Calculated properties

Task: estimate the LAK result for monoclinic Li<sub>6</sub>Ba<sub>4</sub>TaNbN<sub>8</sub> in C2, monoclinic (remark: doubtful: it includes the strain energy of another functional's geometry).
Answer: Li<sub>3</sub>Ba<sub>2</sub>TaN<sub>4</sub>–Li<sub>3</sub>Ba<sub>2</sub>NbN<sub>4</sub> mixing energy (C2/c endmembers as reference) 0.056 meV per atom